First-principles data

formula; case; method; remark; result
a Si dangling bond (backed by two Si and one O) near the interface of HfO2/SiO2 on Si(001); 0.6 Å into the Si from interface 1, the upper (001) face of Si against SiO2, total charge 0, reaction: Si• + HF → Si-F + H; r²SCAN + transition-state theory with a kT/h prefactor; "one path at one site in one model; the released atom ends up bonded, not free; not checked against measurements"; "order of magnitude, log10(k/s⁻¹), of the forward rate with zero-point vibrational energy correction at 125 °C -6.5; order of magnitude, log10(k/s⁻¹), of the forward rate with zero-point vibrational energy correction at 400 °C 1.6; decadic logarithm of the ZPVE-corrected rate constant of the reverse reaction in s⁻¹ at 125 °C -7.7; decadic logarithm of the ZPVE-corrected rate constant of the reverse reaction in s⁻¹ at 400 °C 1.0"
near-interface N vacancy in Si2N2O/Si(001); 1.4 Å into the amorphous Si2N2O from interface 1, total charge +2, reaction: H in the N vacancy → the vacancy + H on a nearby anion; HSE06 + transition-state theory with a kT/h prefactor; "one path at one site in one model; not checked against measurements"; "order of magnitude, log10(k/s⁻¹), of the forward rate with zero-point vibrational energy correction at 125 °C -5.3; order of magnitude, log10(k/s⁻¹), of the forward rate with zero-point vibrational energy correction at 400 °C 2.4"
O-vacancy defect near the interface of an amorphous HfO2 film on amorphous InGa3Zn2O8; 6.3 Å into the amorphous InGa3Zn2O8 from interface 2, total charge +2, reaction: H in the O vacancy + H on a nearby anion → the vacancy + H2; HSE06 + transition-state theory with a kT/h prefactor; "one path at one site in one model; an end point may not be fully relaxed; may include a change elsewhere in the stack; not checked against measurements"; "order of magnitude, log10(k/s⁻¹), of the forward rate with zero-point vibrational energy correction at 125 °C -15.7; order of magnitude, log10(k/s⁻¹), of the forward rate with zero-point vibrational energy correction at 400 °C -3.8; decadic logarithm of the ZPVE-corrected rate constant of the reverse reaction in s⁻¹ at 125 °C 10.2; decadic logarithm of the ZPVE-corrected rate constant of the reverse reaction in s⁻¹ at 400 °C 11.5"
ordinary Si–Si bond in the vicinity of the interface of nitrided SiO2 with (001) silicon; 1.2 Å into the Si from interface 1, total charge 0, reaction: Si-Si + HCl → Si-Cl + H-Si; HSE06 + transition-state theory with a kT/h prefactor; "one path at one site in one model; a route with other bond changes is lower; more than one step, with one saddle converged; not checked against measurements"; "order of magnitude, log10(k/s⁻¹), of the forward rate with zero-point vibrational energy correction at 125 °C -9.5; order of magnitude, log10(k/s⁻¹), of the forward rate with zero-point vibrational energy correction at 400 °C -0.1; decadic logarithm of the ZPVE-corrected rate constant of the reverse reaction in s⁻¹ at 125 °C -8.5; decadic logarithm of the ZPVE-corrected rate constant of the reverse reaction in s⁻¹ at 400 °C 0.5"
Si dangling bond back-bonded to three C atoms near the SiO2/4H-SiC(11-20) interface; 0.8 Å into the 4H-SiC from interface 2, total charge +1, reaction: Si-H + H on an anion → bare Si + H2; r²SCAN + transition-state theory with a kT/h prefactor; "one path at one site in one model; the H2 is bound to the site; the same calculation in HSE06 missed its lab check"; "order of magnitude, log10(k/s⁻¹), of the forward rate with zero-point vibrational energy correction at 125 °C 2.4; order of magnitude, log10(k/s⁻¹), of the forward rate with zero-point vibrational energy correction at 400 °C 6.9"
a Ge dangling bond (backed by two Ge and one O) near the interface of GeO2 on Ge(001); 0.9 Å into the Ge from interface 1, total charge -1, reaction: Ge-H + H in a bond of the channel → bare Ge + H2; HSE06 + transition-state theory with a kT/h prefactor; "one path at one site in one model; the bonds that change differ from those named; not checked against measurements"; "order of magnitude, log10(k/s⁻¹), of the forward rate with zero-point vibrational energy correction at 125 °C 3.8; order of magnitude, log10(k/s⁻¹), of the forward rate with zero-point vibrational energy correction at 400 °C 7.7; decadic logarithm of the ZPVE-corrected rate constant of the reverse reaction in s⁻¹ at 125 °C -0.8; decadic logarithm of the ZPVE-corrected rate constant of the reverse reaction in s⁻¹ at 400 °C 5.0"
O vacancy near the interface of a SiO2 layer on the polar faces of GaN; 0.7 Å into the amorphous SiO2 from interface 1, the Ga face, (0001), of GaN against SiO2, total charge 0, reaction: the O vacancy + H2 → 2 H on its cations; HISS + transition-state theory with a kT/h prefactor; "one path at one site in one model; not checked against measurements"; "order of magnitude, log10(k/s⁻¹), of the forward rate with zero-point vibrational energy correction at 125 °C 7.2; order of magnitude, log10(k/s⁻¹), of the forward rate with zero-point vibrational energy correction at 400 °C 9.8; decadic logarithm of the ZPVE-corrected rate constant of the reverse reaction in s⁻¹ at 125 °C -11.0; decadic logarithm of the ZPVE-corrected rate constant of the reverse reaction in s⁻¹ at 400 °C -1.0"
an O vacancy near the interface of amorphous HfO2 on amorphous InGaZn4O7; 1.8 Å into the amorphous HfO2 from interface 2, total charge +2, reaction: H in the O vacancy + H on a nearby anion → the vacancy + H2; HSE06 + transition-state theory with a kT/h prefactor; "one path at one site in one model; not checked against measurements"; "order of magnitude, log10(k/s⁻¹), of the forward rate with zero-point vibrational energy correction at 125 °C 0.6; order of magnitude, log10(k/s⁻¹), of the forward rate with zero-point vibrational energy correction at 400 °C 5.8"
SiO2 on Si0.75Ge0.25(110) strained to Si; Si dangling bond (backed by three Si, a centre of the Pb family) near the interface, 0.7 Å into the Si0.75Ge0.25 from interface 2, total charge +1, reaction: Si-H + H on an anion → bare Si + H2; HSE06 + transition-state theory with a kT/h prefactor; "one path at one site in one model; the H2 is bound to the site; an end point may not be fully relaxed; this method missed its lab check"; "order of magnitude, log10(k/s⁻¹), of the forward rate with zero-point vibrational energy correction at 125 °C 7.9; order of magnitude, log10(k/s⁻¹), of the forward rate with zero-point vibrational energy correction at 400 °C 10.2"
an O vacancy near the interface of Si4O5N2 on Si(001); 0.3 Å into the amorphous Si4O5N2 from interface 1, total charge 0, reaction: Si-Si + HF → Si-F + H-Si; HSE06 + transition-state theory with a kT/h prefactor; "one path at one site in one model; the reactants have a lower arrangement; not checked against measurements"; "order of magnitude, log10(k/s⁻¹), of the forward rate with zero-point vibrational energy correction at 125 °C 8.3; order of magnitude, log10(k/s⁻¹), of the forward rate with zero-point vibrational energy correction at 400 °C 10.4"
three-Ga-backed N dangling-bond trap near the Al2O3-on-GaN(0001) interface; 1.1 Å into the GaN from interface 2, the N face, (000-1), of GaN against Al2O3, total charge +1, reaction: among the atoms of N-H + H on an anion, a step that breaks N-H, Al-O, Al-O, Al-O and O-H and forms N-H, Al-O, O-Al, Al-O and O-H; HISS + transition-state theory with a kT/h prefactor; "one path at one site in one model; a more direct path may be much lower; not checked against measurements"; "order of magnitude, log10(k/s⁻¹), of the forward rate with zero-point vibrational energy correction at 125 °C 0.0; order of magnitude, log10(k/s⁻¹), of the forward rate with zero-point vibrational energy correction at 400 °C 5.5; decadic logarithm of the ZPVE-corrected rate constant of the reverse reaction in s⁻¹ at 125 °C -3.4; decadic logarithm of the ZPVE-corrected rate constant of the reverse reaction in s⁻¹ at 400 °C 3.5"
Si dangling bond back-bonded to three N atoms near the interface of Si3N4 on the polar faces of Al0.25Ga0.75N; 5.1 Å into the amorphous Si3N4 from interface 2, the N face, (000-1), of Al0.25Ga0.75N against Si3N4, total charge 0, reaction: Si-H + H′2 → Si-H′ + HH′; r²SCAN+rVV10 + transition-state theory with a kT/h prefactor; "one path at one site in one model; not checked against measurements"; "order of magnitude, log10(k/s⁻¹), of the forward rate with zero-point vibrational energy correction at 125 °C -15.7; order of magnitude, log10(k/s⁻¹), of the forward rate with zero-point vibrational energy correction at 400 °C -3.8"
regular Al-O bond near the interface of Al2O3 on Ga-terminated GaAs(001); 1.2 Å into the amorphous Al2O3 from interface 1, the upper cation-terminated (001) face of GaAs against Al2O3, total charge 0, reaction: Al-O + H2O → Al-OH + H-O; r²SCAN + transition-state theory with a kT/h prefactor; "one path at one site in one model; not checked against measurements"; "order of magnitude, log10(k/s⁻¹), of the forward rate with zero-point vibrational energy correction at 125 °C 1.8; order of magnitude, log10(k/s⁻¹), of the forward rate with zero-point vibrational energy correction at 400 °C 6.5"
near-interfacial V_O in model 2 of an amorphous SiO2/InGaZnO4 bilayer, both layers amorphous; 3.4 Å into the amorphous InGaZnO4 from interface 2, total charge +2, reaction: H in the O vacancy + H on a nearby anion → the vacancy + H2; HISS + transition-state theory with a kT/h prefactor; "one path at one site in one model; more than one step, with one saddle converged; not checked against measurements"; "order of magnitude, log10(k/s⁻¹), of the forward rate with zero-point vibrational energy correction at 125 °C -8.9; order of magnitude, log10(k/s⁻¹), of the forward rate with zero-point vibrational energy correction at 400 °C 0.2"
dangling bond of Si3≡Si• type near the Si(001)/HfO2 interface; 0.7 Å into the Si from interface 2, the lower (001) face of Si against HfO2, total charge 0, reaction: Si• + NH3 → Si-NH2 + H; HSE06 + transition-state theory with a kT/h prefactor; "one path at one site in one model; the released atom ends up bonded, not free; more than one step, with one saddle converged; not checked against measurements"; "order of magnitude, log10(k/s⁻¹), of the forward rate with zero-point vibrational energy correction at 125 °C 2.2; order of magnitude, log10(k/s⁻¹), of the forward rate with zero-point vibrational energy correction at 400 °C 6.8; decadic logarithm of the ZPVE-corrected rate constant of the reverse reaction in s⁻¹ at 125 °C -1.2; decadic logarithm of the ZPVE-corrected rate constant of the reverse reaction in s⁻¹ at 400 °C 4.8"
regular O atom near the interface of Al2O3 on cation-terminated In0.5Ga0.5As(001); 0.6 Å into the amorphous Al2O3 from interface 2, the lower cation-terminated (001) face of In0.5Ga0.5As against Al2O3, total charge +1, reaction: H in a bond of the channel → H on the interface's O; r²SCAN + transition-state theory with a kT/h prefactor; "one path at one site in one model; the bonds that change differ from those named; not checked against measurements"; "order of magnitude, log10(k/s⁻¹), of the forward rate with zero-point vibrational energy correction at 125 °C 6.3; order of magnitude, log10(k/s⁻¹), of the forward rate with zero-point vibrational energy correction at 400 °C 9.2; decadic logarithm of the ZPVE-corrected rate constant of the reverse reaction in s⁻¹ at 125 °C 0.7; decadic logarithm of the ZPVE-corrected rate constant of the reverse reaction in s⁻¹ at 400 °C 5.9"